First-principles data

* Fr2CoMnS4 (Fddd): r2SCAN+rVV10 E_hull 0.0 meV/atom, density ρ 4.86 g/cm³, formation energy with SOC -1.025 eV per atom
* orthorhombic Ac1 Ni1 Sn2 (Cmcm): r2SCAN mean imaginary part of the interband dielectric function from 800 to 2500 nm 23
* cubic Ca6 F1 Ge2 N1 (Fm-3m): r2SCAN ΔE(VB1–VB2) 0.00 eV
* tetragonal Ce1 O4 Sr1 V1 (I4mm): r2SCAN+U shifted to the HSE06 gap refractive index extrapolated to infinite wavelength 2.10, high-frequency dielectric constant 4.41, refractive index at 589 nm 2.16, long-wavelength birefringence 0.033, birefringence (λ = 589 nm) 0.055, absorption threshold for vertical transitions at α = 1 μm⁻¹ 2.96 eV
* rhombohedral Co4 Fe2 Ga1 Si1 (R-3m): r2SCAN volume per atom 11 Å^3/atom
* C12H9BrN2O2S (P-1): r2SCAN+rVV10 shifted to the HSE06 gap n (λ = 589 nm, E at 31° to b) 1.59, principal refractive index at 589 nm (32° from a) 1.97, refractive index (589 nm, 25° from c) 2.24
* hexagonal Ca2 Ni12 P7 (P-6): r2SCAN calcium 3d density of states at the Fermi energy per eV per calcium atom 0.41, nickel 3d density of states at the Fermi energy per eV per nickel atom 0.79, phosphorus 3p density of states at the Fermi energy per eV per phosphorus atom 0.47
* monoclinic Li3 S6 Sc1 Y2 (C2/m): r2SCAN average Bader volume of Li 3.9 Å3, average Bader volume of Y 14.0 Å3, average Bader volume of Sc 10.2 Å3, average Bader volume of S 31.0 Å3
* RbLiCuF6 (Imma): r2SCAN calculated band-gap energy 0.3 eV
* Ba3Nb2O7 (Cmmm): r2SCAN+rVV10 barium 5d density of states at the Fermi energy per eV per barium atom 0.077, niobium 4d density of states at the Fermi energy per eV per niobium atom 1.09, oxygen 2p density of states at the Fermi energy per eV per oxygen atom 0.055
* monoclinic Ca3 Cu2 Ga4 (C2/m): r2SCAN volume-normalized absorption cross section of a small nanosphere in water (400–700 nm) 21 μm²/μm³, volume-normalized absorption cross section of a small nanosphere in water (700–1350 nm) 5.2 μm²/μm³
* orthorhombic Al1 Ta2 Zn1 (Amm2): r2SCAN Fermi-level density of states 0.45 per eV per atom
* tetragonal Mn2 Na2 O3 (P4_32_12): HSE06 calculated E_g^dir 2.22 eV
* trigonal As4 Cu2 Mn2 Sr3 (P-3m1): r2SCAN electron density-of-states effective mass 2.6 m₀, N_c at room temperature 1.1e+20 cm⁻³, E(next same-spin CB) − E(lowest CB) 0.13 eV, hole effective mass m_h* 0.29 m₀, density of states effective mass of holes 0.62 m₀, valence band effective density of states N_v at room temperature 1.2e+19 cm⁻³
* cubic H1 Pa1 Rh3 (Pm-3m): r2SCAN Pa 6d orbital occupancy per atom 3.1, occupied Pa 6d band centre relative to E_F -3.49 eV, Pa 5f orbital occupancy per atom 1.6, occupied Pa 5f band centre relative to E_F -2.34 eV, Rh 4d orbital occupancy per atom 8.2, occupied Rh 4d band centre relative to E_F -2.86 eV
* BaSrMnO4 (I4mm): r2SCAN+U E_hull 42 meV/atom, density ρ 5.92 g/cm³
* monoclinic As1 Pd2 Sr2 (C2/m): r2SCAN+rVV10 average Sr Bader charge 1.37 e, average Pd Bader charge -0.93 e, average As Bader charge -0.87 e
* orthorhombic barium indate (Pmm2): r2SCAN Ba 5p orbital occupancy per atom 5.9, mean energy of the filled barium 5p states measured from the valence band edge -11.18 eV, In 5s orbital occupancy per atom 0.6, mean energy of the filled indium 5s states measured from the valence band edge -5.29 eV, In 5p orbital occupancy per atom 0.8, mean energy of the filled indium 5p states measured from the valence band edge -3.12 eV
* monoclinic Ba2 Mg6 Zn1 (C2/m): r2SCAN reflectance at a wavelength of 450 nm 64 %, reflectance at a wavelength of 550 nm 67 %, reflectance at a wavelength of 633 nm 69 %, reflectance at a wavelength of 650 nm 69 %
* orthorhombic Ba1 Cl8 In2 Th1 (Pmmm): r2SCAN+rVV10 average Bader volume of Ba 26.6 Å3, average Bader volume of In 29.1 Å3, average Bader volume of Th 20.0 Å3, average Bader volume of Cl 30.8 Å3
* tetragonal Cr1 Rh9 V2 (P4/mmm): r2SCAN average V Bader charge 1.29 e, average Cr Bader charge 1.01 e, average Rh Bader charge -0.40 e
* tetragonal Cu1 Rh4 Zr5 (P4/mmm): r2SCAN stiffness matrix element C11 200 GPa, stiffness matrix element C12 164 GPa, stiffness matrix element C13 133 GPa, stiffness matrix element C33 218 GPa, stiffness matrix element C44 39.7 GPa, stiffness matrix element C66 45.9 GPa
* tetragonal Ga2 La2 Rh5 Sn1 (P4/mbm): r2SCAN dip position in the reflection spectrum 460 nm, reflectivity at the dip 42 %
* tetragonal La2 Sn9 Sr1 (P4/mmm): r2SCAN color coordinate L* 89, colour parameter a* 1, b* value 4, chroma in the CIE L*a*b* colour space 4